Calculated properties

HfGeN<sub>2</sub> in No. 123
functional: DFT-PBEsol
atomic volume: 11.6 Å³/atom